According to DFT (r2SCAN), a (0 1 0)-oriented surface of Ir₂S₃ (iridium sulfide) (Pbcn, no. 60) (S termination above 2 S) has an occupied surface-state energy referenced to the valence band top of 0.40 eV, an energy separation of unfilled surface states below the conduction-band bottom of 0.45 eV and an isotropic surface stress f (tensile positive) of 1.6 N/m.